Simulation summary

Within PBEsol, RuNi2Pt2Pd (I-4m2) is found to have a volume of 13.2 Å³ per atom.
Within PBEsol, Pt2PdSn6 (P-3m1) is found to have a volume of 22.3 Å³ per atom.
VSe2 (No. 187) was studied in rVV10, where its volume equals 20.9 Å³ per atom.
Within mBEEF, TaHf3Sb4 (No. 146) is found to have a volume of 20.7 Å³ per atom.
Ga2Al2AsSb3 (Cm) was studied in r²SCAN, where its volume equals 27.7 Å³ per atom.
HgCdMg2SeTe3 (No. 6) was studied in vdW-DF3-opt2, where its volume equals 32.9 Å³ per atom.
Within r2SCAN+rVV10, La2CoAg (P21/m) is found to have a volume of 24.8 Å³ per atom.
Cu3VZr2 (No. 166) was studied in PBEsol, where its volume equals 15.0 Å³ per atom.